Simulation summary

compound, case, theory, remark, result
reaction Mo(C6H6)2* → Mo(cyclo[CCHCHCHCHCH])(C6H6)* + H* on Mo(110) precovered with 4.6 NH per nm², 1.75 nm² cell, harmonic transition-state theory on RPBE//rev-vdW-DF2, "may be too fast, as any rise to the separated fragments isn't counted; the reactant is unbound in this method, so this means little", log10 k_f(200 °C) in s⁻¹ 5.5; log10 k_f(300 °C) in s⁻¹ 6.8; log10 k_f(400 °C) in s⁻¹ 7.8
the reaction SiH(CH3)3* → SiH(CH3)2* + CH3* on Ru(0001), -, harmonic transition-state theory on optB88-vdW//rev-vdW-DF2, the same calculation in rev-vdW-DF2 missed its lab check on barriers; it probably has a faster way to split, log10 k_f(200 °C) in s⁻¹ 0.3; log10 k_f(300 °C) in s⁻¹ 2.0; log10 k_f(400 °C) in s⁻¹ 3.2; base-10 logarithm of the per-site reverse rate constant in s⁻¹ at 300 °C and unit coverages -10.4; log10 of the reaction probability per incident gas molecule at 300 °C -9.1
the reaction CH3CH2CH* → CH3CH2C* + H* on Si-terminated Mo3Si(110), -, harmonic transition-state theory on rev-vdW-DF2, this method missed its lab check on barriers, log10 k_f(200 °C) in s⁻¹ 9.9; log10 k_f(300 °C) in s⁻¹ 10.4; log10 k_f(400 °C) in s⁻¹ 10.8; base-10 logarithm of the per-site reverse rate constant in s⁻¹ at 300 °C and unit coverages 11.5
reaction Al(N(CH3)2)* + H* → Al* + HN(CH3)2* on Al-terminated Al3Ti(110), -, harmonic transition-state theory on rev-vdW-DF2, "this method missed its lab check on barriers; the saddle is only one stage's, and another may be higher; a lower minimum lies just before the saddle; DFT didn't follow the whole path", "log10 of the forward rate constant in s⁻¹ at 200 °C, per site at unit coverages 1.2; log10 of the forward rate constant in s⁻¹ at 300 °C, per site at unit coverages 3.5; log10 of the forward rate constant in s⁻¹ at 400 °C, per site at unit coverages 5.1"
reaction TiCl4* + H* → TiCl3* + HCl* on Si/Ti-terminated C54-TiSi2(131) (axes a < b < c), -, harmonic transition-state theory on optB88-vdW//rev-vdW-DF2, "the same calculation in rev-vdW-DF2 missed its lab check on barriers; only an estimate, as no saddle converged; a reactant or product has no intact minimum", "log10 of the forward rate constant in s⁻¹ at 200 °C, per site at unit coverages 1.8; log10 of the forward rate constant in s⁻¹ at 300 °C, per site at unit coverages 3.9; log10 of the forward rate constant in s⁻¹ at 400 °C, per site at unit coverages 5.3"
elementary step cyclo[CCCHCHCH]_ads → cyclo[CCCCHCH]_ads + H_ads at the Al-terminated RuAl(100) surface, -, harmonic transition-state theory on RPBE//rev-vdW-DF2, -, log10 k_f(200 °C) in s⁻¹ -8.4; log10 k_f(300 °C) in s⁻¹ -4.6; log10 k_f(400 °C) in s⁻¹ -1.8; base-10 logarithm of the per-site reverse rate constant in s⁻¹ at 300 °C and unit coverages 5.8
the reaction SiHI* → SiH* + I* on Si-terminated hexagonal MoSi2(10-11), -, harmonic transition-state theory on rev-vdW-DF2, this method missed its lab check on barriers; the surface itself rearranges, log10 k_f(200 °C) in s⁻¹ 9.2; log10 k_f(300 °C) in s⁻¹ 9.8; log10 k_f(400 °C) in s⁻¹ 10.2; base-10 logarithm of the per-site reverse rate constant in s⁻¹ at 300 °C and unit coverages 4.6
reaction SiClN(C(CH3)(NCH3))(CH3)* → Me-amd* + SiCl* on Sc/Si-terminated ScSi(010) (axes c < a < b), "Me-amd: N,N'-dimethylacetamidinate", harmonic transition-state theory on rev-vdW-DF2, "this method missed its lab check on barriers; the program warned about an electronic state; the barrier may be far too high, as the path may not begin at the reactant's lowest pose; no saddle was found on the path; further bonds break past the saddle", log10 k_f(200 °C) in s⁻¹ 5.8; log10 k_f(300 °C) in s⁻¹ 7.2; log10 k_f(400 °C) in s⁻¹ 8.2
the reaction CH3CH2CH2C* → CH3CH2CHC* + H* on Ir(211), -, harmonic transition-state theory on RPBE//rev-vdW-DF2, -, log10 k_f(200 °C) in s⁻¹ 8.3; log10 k_f(300 °C) in s⁻¹ 9.1; log10 k_f(400 °C) in s⁻¹ 9.7; base-10 logarithm of the per-site reverse rate constant in s⁻¹ at 300 °C and unit coverages 6.4
CHCHCHCHCHC* → CHCHCCHCHC* + H* on Ni(111), -, harmonic transition-state theory on rev-vdW-DF2, this method missed its lab check on barriers, log10 k_f(200 °C) in s⁻¹ 8.1; log10 k_f(300 °C) in s⁻¹ 9.1; log10 k_f(400 °C) in s⁻¹ 9.8; base-10 logarithm of the per-site reverse rate constant in s⁻¹ at 300 °C and unit coverages 8.3
CH3NCH* → CH3NC* + H* on Cu(111), -, harmonic transition-state theory on r2SCAN+rVV10//rev-vdW-DF2, the same calculation in rev-vdW-DF2 missed its lab check on barriers, log10 k_f(200 °C) in s⁻¹ 4.9; log10 k_f(300 °C) in s⁻¹ 6.5; log10 k_f(400 °C) in s⁻¹ 7.6; base-10 logarithm of the per-site reverse rate constant in s⁻¹ at 300 °C and unit coverages 4.7
SiClN(CH3)2* → SiN(CH3)2* + Cl* on the Si-terminated Mo5Si3(110) surface, -, harmonic transition-state theory on rev-vdW-DF2, this method missed its lab check on barriers, log10 k_f(200 °C) in s⁻¹ 7.3; log10 k_f(300 °C) in s⁻¹ 8.3; log10 k_f(400 °C) in s⁻¹ 8.9; base-10 logarithm of the per-site reverse rate constant in s⁻¹ at 300 °C and unit coverages 3.9
"surface reaction Ta(CH3O)2_ads → Ta(CH3O)_ads + CH3O_ads on Al3Ta(110), Al termination", -, harmonic transition-state theory on rev-vdW-DF2, this method missed its lab check on barriers; the saddle has no imaginary mode on a rigid slab; an earlier saddle may be higher, log10 k_f(200 °C) in s⁻¹ 5.5; log10 k_f(300 °C) in s⁻¹ 6.7; log10 k_f(400 °C) in s⁻¹ 7.6; base-10 logarithm of the per-site reverse rate constant in s⁻¹ at 300 °C and unit coverages 8.6
"loss of one H atom from adsorbed CH3OH to the Rh(111) surface, leaving CH3O* and H*, at a CO precoverage of 6.0 per nm²", 1.01 nm² cell, harmonic transition-state theory on r2SCAN+rVV10//rev-vdW-DF2, the same calculation in rev-vdW-DF2 missed its lab check on clean surfaces' barriers; the slab's lower magnetic state isn't used, log10 k_f(200 °C) in s⁻¹ 1.7; log10 k_f(300 °C) in s⁻¹ 3.8; log10 k_f(400 °C) in s⁻¹ 5.3; base-10 logarithm of the per-site reverse rate constant in s⁻¹ at 300 °C and unit coverages 2.5
WHO2Cl* → WO2Cl* + H* on W(110), -, harmonic transition-state theory on rev-vdW-DF2, this method missed its lab check on barriers, log10 k_f(200 °C) in s⁻¹ 12.8; log10 k_f(300 °C) in s⁻¹ 12.9; log10 k_f(400 °C) in s⁻¹ 13.0; base-10 logarithm of the per-site reverse rate constant in s⁻¹ at 300 °C and unit coverages 8.4
surface reaction MoONCl3(ads) + H(ads) → MoONCl2(ads) + HCl(ads) on Mo/N-terminated β-Mo2N(001), -, harmonic transition-state theory on r2SCAN+rVV10//rev-vdW-DF2, the same calculation in rev-vdW-DF2 missed its lab check on barriers; the saddle is mainly another motion than the bond's breaking, "log10 of the forward rate constant in s⁻¹ at 200 °C, per site at unit coverages -10.9; log10 of the forward rate constant in s⁻¹ at 300 °C, per site at unit coverages -6.5; log10 of the forward rate constant in s⁻¹ at 400 °C, per site at unit coverages -3.4; base-10 logarithm of the per-site reverse rate constant in s⁻¹ at 300 °C and unit coverages -3.2"
CH3N(CH2)CHCN(CH3)CH3* → CH3N(CH)CHCN(CH3)CH3* + H* on Co(0001), -, harmonic transition-state theory on r2SCAN+rVV10//rev-vdW-DF2, the same calculation in rev-vdW-DF2 missed its lab check on barriers, log10 k_f(200 °C) in s⁻¹ 8.0; log10 k_f(300 °C) in s⁻¹ 8.9; log10 k_f(400 °C) in s⁻¹ 9.5; base-10 logarithm of the per-site reverse rate constant in s⁻¹ at 300 °C and unit coverages 7.3
dissociation of adsorbed Ta(CH3)2 to adsorbed Ta(CH3) and CH3 on N-terminated ε-TaN(10-11), -, harmonic transition-state theory on RPBE//rev-vdW-DF2, -, log10 k_f(200 °C) in s⁻¹ 5.8; log10 k_f(300 °C) in s⁻¹ 7.1; log10 k_f(400 °C) in s⁻¹ 8.1; base-10 logarithm of the per-site reverse rate constant in s⁻¹ at 300 °C and unit coverages 5.9
Ti(NH3)Br2* dissociation to Ti(NH3)Br* + Br* on the TiN(100) surface exposing both N and Ti, -, harmonic transition-state theory on rev-vdW-DF2, this method missed its lab check on barriers, log10 k_f(200 °C) in s⁻¹ 2.8; log10 k_f(300 °C) in s⁻¹ 4.8; log10 k_f(400 °C) in s⁻¹ 6.2
reaction CH3* → CH2* + H* on Al-terminated θ-CuAl2(001) precovered with 8.2 CH3 per nm², 1.46 nm² cell, harmonic transition-state theory on rev-vdW-DF2, "this method missed its lab check on clean surfaces' barriers; the surface itself rearranges; the layer rearranges into a higher form than its reference, and a lower one may exist", log10 k_f(200 °C) in s⁻¹ -3.4; log10 k_f(300 °C) in s⁻¹ -0.5; log10 k_f(400 °C) in s⁻¹ 1.5; base-10 logarithm of the per-site reverse rate constant in s⁻¹ at 300 °C and unit coverages 0.0